DFT results

| formula | space group | case | method | remark | result |
|---|---|---|---|---|---|
| ScCuSn | P63mc | - | DFT (r2SCAN) | - | lowest q = 0 optical phonon frequency ν_opt (minus sign if imaginary) 99.52 1/cm |
| YPd6Sb | P4/mmm | - | DFT (r2SCAN) | - | enthalpy of formation -0.6 eV/atom |
| rhombohedral InSe | - | (0001)-plane biaxial strain: -3%, cell clamped out of plane | rev-vdW-DF2 | - | strain-induced change in total energy 14.95 meV atom⁻¹; average in-plane stress (tensile positive) -2.825 GPa |
| MgIr3 | Imm2 | -1.5% isotropic strain within the (001) plane | HSEsol | - | calculated band-gap energy 0.0 eV |
| La2CoRh2Ni | C2/m | under uniaxial strain of +1.6% in the [010] direction | TM | - | near-Fermi-level density of states (DOS, window half-width ≈ 0.2 eV) 0.768 states/eV per atom |
| Ga2In5As2Sb5 | R3m | - | hybrid DFT (HSE06) | - | volume per atom 31 A^3/atom |
| TaMoW2 | Fm-3m | - | DFT-PBEsol | doubtful: two programs disagree under PBEsol | electron-phonon coupling parameter 0.261 |
| Sc2TaC2 | C2/c | - | MACE-MPA-0 (machine-learned potential) | - | polycrystalline shear modulus in the Voigt-Reuss-Hill approximation 93.47 GPa; E_Hill 230.3 GPa; ν_VRH 0.232; aggregate compressional wave velocity VP 6.290 km s⁻¹; polycrystalline shear wave velocity 3.715 km s⁻¹; Debye temperature derived from elastic moduli 503.0 K |